Calculated properties

Compound & Case & Theory & Remark & Voronoi spin population of the atom [electrons] & Spin-up minus spin-down s occupation in the atom's PAW sphere [electrons] & Spin-up minus spin-down p occupation in the atom's PAW sphere [electrons] & d-projected spin magnetization within the atom's PAW sphere [electrons] \\
\hline
Si & C–Zn complex (C(i)–Zn(Si)), charge -1, spin 1/2, about C2v symmetry, nucleus: Si with 1 C at 1.80 Å and 3 Si at 2.33 to 2.46 Å, 1.8 Å from the atom with the most spin, mean of 2 alike & HSE06 & a lower, rearranged state exists & 0.010 & -0.004 & -0.013 & 0.013 \\